* clean (100)-oriented tungsten surface, one impact of a neutral 15 eV He atom, incident along the normal, on a line that passes 0.55 Å from W at the top and 1.49 Å from W 1.5 Å below the top, slab at 0 K: r²SCAN molecular dynamics (remark: not checked against measurements; one trajectory, not a mean) final kinetic energy of the scattered He atom 14.23 eV, energy ratio E1/E0 of the scattered He projectile 94.9 %, angle of emergence of the backscattered He from the normal 59 degrees, angular deflection of the scattered helium from its initial direction 121 degrees